crystal  symmetry  system  theory  work function φ [eV]
Sc3AsTe  P21/m, No. 11  (010) surface plane, slab thickness = 7.9 Å  r2SCAN meta-GGA  3.5
Zr2RuGa3  P63/mmc  (10-10) surface, 13.5 Å film  HSE06 hybrid DFT  3.7
NiTa2Se6 (nickel tantalum selenide)  C2/m, No. 12  free-standing 2D crystal, 2L  DFT (PBEsol)  5.3
TiIrAl2 intermetallic  I-4m2, No. 119  (100) surface plane, slab thickness = 9.7 Å  r2SCAN meta-GGA  4.4